First-principles data

beta-silicon nitride [P6<sub>3</sub>/m], substitutional C on the Si site (C<sub>Si</sub>), charge 0, atom: N with 3 Si at 1.72 to 1.73 Å, 3.2 Å from the defect / PBEsol ΔSCF on r²SCAN geometries (remark: such values missed their lab check) / core-level N 1s binding-energy shift (relative to the same site in the perfect crystal): -0.12 eV / core-level N 1s binding-energy shift (relative to the mean over N's sites in the perfect crystal): -0.03 eV
2×1-reconstructed Si(100) with both atoms of each dimer terminated by one H apiece, reaction Si-H* + SiCl4 → Si-SiCl3* + HCl, 1.18 nm² cell, gas at 10 Pa / transition-state theory on ωB97M-V//r²SCAN+rVV10 (remark: r2SCAN+rVV10 missed its lab check on sticking probabilities; an upper limit; other bonds change too; with estimated vibrations) / log10 of the net rate per site in s⁻¹, ignoring competing reactions (150 °C): -21.3 / log10 of the net rate per site in s⁻¹, ignoring competing reactions (250 °C): -17.2 / log10 of the net rate per site in s⁻¹, ignoring competing reactions (350 °C): -14.4 / log10 of the net rate per site in s⁻¹, ignoring competing reactions (450 °C): -12.3
gaseous Ir(CO)(PH3), name: carbonyl(phosphine)iridium / ωB97X-D3(BJ) / Hirshfeld charge on the Ir atom: -0.17 e / Hirshfeld charge on the carbonyl ligand: -0.05 e / Hirshfeld charge on the phosphine ligand: 0.22 e / Hirshfeld spin population on the Ir atom: 1.02 / Hirshfeld spin population on the carbonyl ligand: -0.02 / Hirshfeld spin population on the phosphine ligand: 0.01
In-Ga-Zn oxide (amorphous, 1:2:1 metal atomic ratio), Zn atom (bonded to 4 O at 1.90 to 2.02 Å), defect-free, quenched sample 4 / LAK on r²SCAN geometries (remark: such values missed their lab check; a learned potential made the glass) / quadrupole coupling C_Q of ⁶⁷Zn: 19.6 MHz
4H-silicon carbide, interstitial Fe atom (Fe<sub>i</sub>), 4H polytype, charge +2, no free-carrier scattering, 1e20 defects/cm³ / HSE06 (partly with r²SCAN force constants) + T-matrix and Boltzmann transport (remark: the same calculation in r2SCAN missed its lab check on dopants that give free carriers; the defect's scattering is probably a little low) / mean phonon-defect scattering rate from the force-constant change alone (2 THz): 0.038 ns⁻¹ / mean phonon-defect scattering rate from the force-constant change alone (3 THz): 0.19 ns⁻¹ / mean phonon-defect scattering rate from the force-constant change alone (4 THz): 0.60 ns⁻¹ / mean phonon-defect scattering rate from the force-constant change alone (6 THz): 3.7 ns⁻¹ / mean phonon-defect scattering rate from the force-constant change alone (8 THz): 45 ns⁻¹ / mean phonon-defect scattering rate from the force-constant change alone (12 THz): 96 ns⁻¹
In-Ga-Zn oxide (amorphous, 3:1:1 metal atomic ratio), In atom (bonded to 6 O; 3.62 Å from the defect) at an O vacancy holding one H (charge -1; as H on metal; the missing O was bonded to 3 In and 1 Ga; nearest metals Ga at 1.4 Å, In at 2.0 Å, In at 2.5 Å, In at 3.6 Å and Ga at 3.9 Å) / LAK on r²SCAN geometries (remark: such values missed their lab check, which had only other elements; a learned potential made the glass; metals trap two of the electrons, and in HSE06 such forms are almost never as stable as charge +1) / quadrupole coupling C_Q of ¹¹⁵In: -108 MHz
monoclinic hafnium oxide [P2<sub>1</sub>/c], substitutional N on the O site adjacent to substitutional N on the O site (N<sub>O</sub>–N<sub>O</sub>), charge +1, spin 1/2, on the O site with 3 Hf at a mean 2.08 Å and the O site with 3 Hf at a mean 2.08 Å, about C1 symmetry, nucleus: Hf with 6 O at 2.05 to 2.25 Å and 1 N at 2.19 Å, 2.19 Å from the atom with the most spin / HSE06 / net spin on the atom (in its Voronoi cell): 0.005 electrons / net d spin on the atom (in its PAW sphere): 0.002 electrons
the reaction Co(CH3NC(CH3)NCH2)* → Co* + CH3NC(CH3)NCH2* on Co/Si-terminated CoSi(100) / optB88-vdW//rev-vdW-DF2 (remark: the same calculation in rev-vdW-DF2 missed its lab check) / activation barrier from the adsorbed reactant: 0.72 eV
bixbyite In2O3 [Ia-3], Fe on In's site, charge +2, spin 3/2, on the In site with 6 O at a mean 2.18 Å, about S6 symmetry, nucleus: In with 6 O at 2.13 to 2.23 Å, 6.35 Å from the atom with the most spin, mean of 6 alike / HSE06 (remark: the isotropic part lacks core polarization) / isotropic ¹¹⁵In hyperfine coupling a: 1.00 MHz / axial ¹¹⁵In hyperfine coupling b (A∥ = a + 2b): 0.07 MHz
gaseous ZrCpMe3, name: (cyclopentadienyl)trimethylzirconium / ωB97M-V without VV10//ωB97X-D3(BJ) / dipole moment: 1.36 D
*(CH<sub>3</sub>)<sub>3</sub>CN → *CH<sub>3</sub>C(CH<sub>2</sub>)(CH<sub>3</sub>)N + *H on t-MoSi<sub>2</sub>(112) (tetragonal phase, Si-terminated) / harmonic transition-state theory on optB88-vdW//rev-vdW-DF2 (remark: the same calculation in rev-vdW-DF2 missed its lab check on barriers; the surface itself rearranges) / log10 of the backward rate constant in s⁻¹ (300 °C, per site at unit coverages): -6.6
gas-phase ion-pair formation e⁻ + PdCp(OH) → PdCp⁺ + OH⁻ + e⁻ / r²SCAN-D4//ωB97X-D3(BJ) (remark: not checked against measurements; a ground state's spin is unsure) / thermochemical threshold energy at 0 K: 8.16 eV
α-quartz SiO2(0001) with 9.7 geminal silanols per nm², etch step (*O)2SiF2 + HF(g) + HF(g) → (*O)SiF3 + *OH + HF(g) (HF breaking the Si-O back bond, with a second HF as the proton's relay), 1.44 nm² cell / HSE06-D3(BJ)//r²SCAN+rVV10 (remark: r2SCAN+rVV10 missed its lab check on barriers; a higher saddle may lie on the way; the saddle covers only a later part of the step) / activation barrier (from the adsorbed state): 1.54 eV / transition-state energy (relative to the separated reactants): 0.43 eV
θ-copper dialuminide [I4/mcm], substitutional Ni on the Cu site (Ni<sub>Cu</sub>) / PBEsol (remark: not checked against measurements) / relaxation volume: -2.8 Å³ / slope of the formation energy with tensile biaxial strain in the (001) plane: 21 meV/% / slope of the formation energy with tensile strain under uniaxial stress along [100]: 7 meV/%
atomic N adsorbed on Ir(111) precovered with 5.8 NH per nm², 1.03 nm² cell / RPBE//rev-vdW-DF2 (remark: the same calculation in rev-vdW-DF2 missed its lab check on clean surfaces) / formation energy (against NH3(g) and H2(g)): 1.59 eV / change in adsorption energy from the clean surface (positive if weaker): 0.69 eV
amorphous Al<sub>2</sub>O<sub>3</sub> surface with OH at an areal density of 7.2 nm⁻², reacted MeSO3H (split into CH3O3S (on Al) and H (on O)), coverage 0.90 per nm² / r²SCAN on r²SCAN+rVV10 geometries (remark: one small patch, and a learned potential made the glass; the surface is metastable, as it has a lower form; other products may be lower) / shift of the vacuum level by the adsorbate (relative to the adsorbate-free surface): -0.60 eV
clean (0001) facet of Co, reaction Ru(EtCp)2 → C14H17Ru* + H* (by C-H scission; Ru(EtCp)2 = bis(ethylcyclopentadienyl)ruthenium) at a full inhibitor layer of bis(dimethylamino)dimethylsilane (bound by SiMe2(NMe2)2 → SiC6H17N2* + ½ H2; 0.7 per nm²), 1.47 nm² cell, gas at 10 Pa / transition-state theory on optB88-vdW//r²SCAN+rVV10 (remark: not checked against measurements; no path to this product was searched; the inhibitors move aside, over an unknown barrier; with estimated vibrations) / log10 of the net rate per site in s⁻¹, ignoring competing reactions (150 °C): 4.2 / log10 of the net rate per site in s⁻¹, ignoring competing reactions (250 °C): 4.1 / log10 of the net rate per site in s⁻¹, ignoring competing reactions (350 °C): 4.1
oxidation of a model Si(100) site by H<sub>2</sub>O<sub>2</sub> in water (Si-Si bond of SiH(OH)-Si, edge of a Si10 cage with H caps), 3 further explicit waters, etchant at 1 mol/L, multistep oxidation / LC-ωPBE-D3(BJ)/SMD//B3LYP-D4 (remark: this method missed its lab check) / Gibbs energy barrier at 25 °C (largest rise from the reactants or any minimum reached first): 105.7 kJ/mol / log10 of the Eyring rate per bond in s⁻¹ (25 °C, 1 mol/L of etchant): -5.7
4-layer stack of GaSe in AbbA BccB AbbA BccB stacking, sites lettered from the bottom, anions in capitals / rev-vdW-DF2 with spin-orbit coupling (remark: not checked against measurements) / valence band maximum relative to the vacuum above (at 0.11 of the way from Γ to K): -5.414 eV / share of the valence band maximum on layer 1 from the bottom: 15 % / share of the valence band maximum on layer 2 from the bottom: 35 % / share of the valence band maximum on layer 3 from the bottom: 35 % / share of the valence band maximum on layer 4 from the bottom: 15 % / conduction band minimum relative to the vacuum above (at Γ): -4.410 eV
wurtzite AlN [P63mc], Ag on Al's site, in its lowest form at each charge / DD-r²SCAN (remark: not checked against measurements) / lowest principal value of the elastic dipole (positive if it expands the crystal) (charge -2, Fermi level at the valence band top): 3.2 eV / middle principal value of the elastic dipole (positive if it expands the crystal) (charge -2, Fermi level at the valence band top): 23.3 eV / highest principal value of the elastic dipole (positive if it expands the crystal) (charge -2, Fermi level at the valence band top): 23.3 eV
gaseous Ir(CO)3(NO), name: tricarbonyl(nitrosyl)iridium / binary-encounter-Bethe (BEB) theory on Hartree-Fock orbitals with an ωB97M-V threshold (remark: not checked against measurements; Hartree-Fock's electronic state may differ from DFT's) / electron-impact ionization rate coefficient (Maxwellian electrons, kT = 2 eV): 4.5e-16 m³/s / electron-impact ionization rate coefficient (Maxwellian electrons, kT = 3 eV): 3e-15 m³/s / electron-impact ionization rate coefficient (Maxwellian electrons, kT = 5 eV): 1.7e-14 m³/s / electron-impact ionization rate coefficient (Maxwellian electrons, kT = 10 eV): 9e-14 m³/s
an isolated pair of neutral Y and Mo atoms, lowest electronic state found, relative to the separate atoms / scalar-relativistic LDA (remark: not checked against measurements) / interaction energy (1.3 Å apart): 42.99 eV / interaction energy (1.4 Å apart): 24.88 eV / interaction energy (1.5 Å apart): 13.37 eV / interaction energy (1.6 Å apart): 6.193 eV / interaction energy (1.8 Å apart): -0.615 eV / interaction energy (2 Å apart): -2.952 eV
anatase TiO2, (112) film at -2% biaxial strain, space group C2/c, the ideal anatase cell's axes a ≤ b, single domain at 0 K and fixed strain / PBEsol (remark: the same calculation in r2SCAN+rVV10 missed its lab check) / mean static permittivity: 48.1 / static permittivity normal to the film: 59.7 / static permittivity along a: 57.8 / static permittivity along b: 57.8 / static permittivity along c: 28.6
indium phosphide (InP), substitutional Re on the In site (Re<sub>In</sub>), with the pure elements as reservoirs / HSE06 (remark: a hybrid suits this metal reservoir poorly; not checked against measurements) / formation energy with Fermi level in mid gap: 2.33 eV / most stable charge with Fermi level in mid gap: 0.00 e / formation energy with Fermi level at valence band top (charge +2): 1.67 eV / formation energy with Fermi level at valence band top (charge +1): 1.81 eV / formation energy with Fermi level at valence band top (charge 0): 2.33 eV